Simulation summary

| crystal | symmetry | method | reflectance at 450 nm [%] | reflectance at 550 nm [%] | reflectance at 633 nm [%] | reflectance at 650 nm [%] |
|---|---|---|---|---|---|---|
| Sn2Se2S | Cmc2_1, No. 36 | r²SCAN+rVV10 | 49 | 43 | 36 | 36 |
| Y2NiGa10 | I4/mmm | r2SCAN | 63 | 64 | 62 | 62 |
| AuPd4Y2Ge3 | P-4m2, No. 115 | r2SCAN | 44 | 46 | 55 | 59 |
| Ga3ZnAs4 | I-42m, No. 121 | r2SCAN | 32 | 23 | 16 | 15 |